{"compound": "InGaZnO4 (amorphous)", "system": "Ga atom (bonded to 4 O; 2.27 Å from the defect) at interstitial H (charge -1; as a hydroxyl; nearest metals Ga at 2.3 Å, Ga at 2.4 Å, Ga at 2.7 Å, Zn at 2.7 Å and Zn at 2.7 Å)", "method": "LAK on r2SCAN geometries", "remark": "such values missed their lab check; a learned potential made the glass; the structure isn't a minimum in HSE06; it may ionize in a larger cell; metals trap two of the electrons, and in HSE06 such forms are almost never as stable as charge +1; includes a lasting rearrangement of the glass", "⁷¹Ga quadrupolar coupling constant C_Q [MHz]": -10.9}